At the DFT-PBEsol level, hexagonal InAlS3 (space group P63/mmc) (+1% strain along the [11-20] axis, no transverse cell relaxation) shows a mean distance to the nearest neighbour of 2.420 Å, a shortest distance from S to its first shell of neighbours of 2.281 Å and a longest distance from S to its first shell of neighbours of 2.661 Å. According to GFN1-xTB (tight binding), hexagonal WMo2ReS8 (space group P-6m2) (uniaxial strain ε = +2% along [11-20]) has a density of states within about 0.4 eV of the Fermi level of 0.205 states/eV per atom, an energy relative to the unstrained cell of 2.512 meV/atom and a uniaxial stress, positive in tension of 2.320 GPa.